Calculated properties

Calculations on (0001) cleavage with Zr replacing Ru atoms at the fracture plane in elemental ruthenium (Ru) (space group P63/mmc) (1 Zr per 4 primitive in-plane unit cells (planar density 3.95 × 10¹⁴ cm⁻²), electrically neutral cell, fracture plane between layers initially 2.13 Å apart) with PBEsol on rescaled r2SCAN geometries (remark: not checked against measurements) yield a change in rigid work of separation per Zr atom relative to the pure crystal of -0.75 eV, a critical stress σc for rigid cleavage, estimated at the r²SCAN peak-stress opening of 37.7 GPa and a relative change in cohesive strength vs. the pure crystal (estimated at the r2SCAN peak-stress separation) of -10.3 %.